Al3 In1 O6 (Cm) / PW91 / effective mass of electrons: 0.34 m₀
Pb2MoO5 (C2/m), +1% uniaxial strain along [010] / GGA-PBE (remark: doubtful) / effective mass of electrons: 1.12 m₀
TiSnS4 (P3m1), -1.5% uniaxial strain along [11-20] / vdW-DF-C09 (remark: doubtful: the gap is so narrow that the bands may be inverted) / effective mass of electrons: 0.69 m₀
C1 N4 Si2 (Aea2), (001) plane strained biaxially by -2% / GGA-PBE / effective mass of electrons: 0.91 m₀
Ge1 O8 Sn3 (Immm), (100) plane strained biaxially by +1.5%, remaining dimensions unchanged / GGA-PBEsol / effective mass of electrons: 0.17 m₀
Br6 Cs2 Ge1 Sn1 (P4/m), (100) plane strained biaxially by +1.6% / GGA-PBE / effective mass of electrons: 0.10 m₀
Nb1 O5 Ta1 (P2/m) / GLLB-SC (remark: doubtful) / effective mass of electrons: 1.84 m₀
K2TaNbO6 (R3m), +4.5% biaxial strain in the (0001) plane, other dimensions held / RPBE / effective mass of electrons: 1.71 m₀
B1 Be2 F2 Na1 O3 (R32) / revPBE+D3(BJ) / effective mass of electrons: 0.62 m₀
Bi3SbS6 (R3m) / SCAN / effective mass of electrons: 0.22 m₀
Pt2 S3 Se1 (P3m1) / r2SCAN+rVV10 / effective mass of electrons: 0.28 m₀
Al1 Lu1 O8 Ta2 (P2) / GGA-PBEsol / effective mass of electrons: 2.23 m₀
Ge2SeTe, sheet, +2% uniaxial strain in its plane, at right angles to a shortest lattice vector, other dimensions held / LDA+SOC (remark: doubtful) / effective mass of electrons: 0.63 m₀
m-HfO₂, (100) plane strained biaxially by +3% / GGA-PBE / effective mass of electrons: 1.19 m₀
Cd3 Mg3 S8 Zn2 (C2/m), under 3 GPa / vdW-DF-cx (remark: doubtful) / effective mass of electrons: 0.26 m₀
Hf1 Mg1 O3 (P4mm), lattice fixed to that of MgTiO₃ / GGA-PBE / effective mass of electrons: 0.40 m₀
Zr2S3Se (P3m1) / GLLB-SC / effective mass of electrons: 0.66 m₀
GaB3N2P2 (R3m) / GFN1-xTB (tight binding) / effective mass of electrons: 0.31 m₀
Al6 Ga1 N8 Sc1 (C2/m) / GGA-PBEsol / effective mass of electrons: 0.64 m₀
tetragonal BaTiO₃ (P4mm) / GLLB-SC (remark: doubtful) / effective mass of electrons: 0.88 m₀; vs expt.: electron mass = 6.5 m_e
Ga1 O4 Sc1 Zn1 (R3m) / GGA-PBE / effective mass of electrons: 0.33 m₀
Sr2BiNbO6 (I4/m) / TPSS / effective mass of electrons: 0.59 m₀
InSe, sheet, +4% uniaxial strain along a shortest lattice vector / rSCAN / effective mass of electrons: 0.33 m₀
CuInCl4 (C2/m) / PBE+D3(BJ) / effective mass of electrons: 0.55 m₀
S1 Se4 Zn5 (R3m), (0001) plane strained biaxially by +1% / PBE+D3(BJ) / effective mass of electrons: 0.11 m₀
rocksalt SrO (Fm3̄m) / GLLB-SC / effective mass of electrons: 0.58 m₀; vs expt.: electron mass = 0.77 m_e (polaron, Hall mobility)
Mg1 Pb4 Se3 Te2 (Cm), [100], [010] shear strain component = +2.25% / DFT-LDA / effective mass of electrons: 0.20 m₀
Cu1 N2 Rb1 Ti1 (P4̄m2), under uniaxial strain of +1.5% in the [100] direction / GGA-PBE / effective mass of electrons: 0.41 m₀
Al1 Ba2 O6 Ta1 (Fm3̄m) / LAK / effective mass of electrons: 1.00 m₀
S1 Se3 W2 (Cm), (100) plane strained biaxially by +3% / PBE+D3(BJ) (remark: doubtful) / effective mass of electrons: 0.46 m₀
C8 Si7 Sn1 (P3m1), (0001) plane strained biaxially by +2.4%, remaining dimensions unchanged / GFN1-xTB (tight binding) / effective mass of electrons: 0.70 m₀
CuSbS2 (C2/c) / GGA-PBE / effective mass of electrons: 0.58 m₀